{"formula": "RuWCN", "sg": "I41md", "xc": "GGA-PBEsol", "remark": "without LO-TO splitting", "highest phonon wavenumber at q = 0 (without LO–TO splitting) [cm⁻¹]": 651}